Computed values

We ran BEEF-vdW on neutral antisite Rh on the Zn sublattice (Rh_Zn) (site 2 of 2) in tetragonal CuRh₄Zn₃ (I4/mmm) (32 atoms/cell) and found that its density of states within about 0.4 eV of the Fermi level is 1.075 states/eV per atom.
When tetragonal BCoLaN (P4/nmm) is calculated with AM05, the density of states within about 0.4 eV of the Fermi level is 0.360 states/eV per atom.
We ran r²SCAN on a neutral Si vacancy (6-fold site) in LaRhSi2 (P21/m) (32-atom cell) and found that its density of states within about 0.4 eV of the Fermi level is 0.446 states/eV per atom.
When tetragonal AuCu₂InS₄ (I-42m) is calculated with rev-vdW-DF2 (remark: doubtful: the average over energy may be far from the value at the Fermi level itself, and can even change the other way), the density of states within about 0.4 eV of the Fermi level is 0.583 states/eV per atom.
When EuFe2Si2 (I4/mmm) is calculated with HSEsol, the density of states within about 0.4 eV of the Fermi level is 0.516 states/eV per atom, the spin polarisation near the Fermi level is 15.91 % and the largest spin moment on one atom is 6.851 μB.
We ran rev-vdW-DF2 on cubic AgBiCu₄ (F-43m) (remark: doubtful) and found that its density of states within about 0.4 eV of the Fermi level is 0.249 states/eV per atom.
When a substitutional Re impurity at the Sc site (Re_Sc) in cubic NSc (6.25% Re doping) is calculated with r²SCAN, the density of states within about 0.4 eV of the Fermi level is 0.088 states/eV per atom, the spin polarisation near the Fermi level is -77.18 %, the net spin moment of the cell is 2 μB and the largest spin moment on one atom is 1.170 μB.
We ran r²SCAN-L on orthorhombic AgCu₃Hg₃Pt (Pmmm) and found that its density of states within about 0.4 eV of the Fermi level is 0.313 states/eV per atom.
We ran LDA on tetragonal GaNiSc₂ (P4/mmm) and found that its density of states within about 0.4 eV of the Fermi level is 0.666 states/eV per atom.
When tetragonal Au₂LaZn₂ (I4/mmm) is calculated with r²SCAN-L, the density of states within about 0.4 eV of the Fermi level is 0.565 states/eV per atom.
We ran rVV10 on a substitutional Y impurity at the In site (Y_In) in Bi2Te3-type In₂Te₃ (1 in every 14 substituted) (remark: doubtful: it relaxed to a cell whose proportions differ from the given one's by over 8%) and found that its density of states within about 0.4 eV of the Fermi level is 0.403 states/eV per atom.
We ran PBEsol on neutral O in an interstitial position (Oᵢ) in rhombohedral AsGa₅N₄ (R3m) (30 atoms/cell) and found that its density of states within about 0.4 eV of the Fermi level is 0.059 states/eV per atom.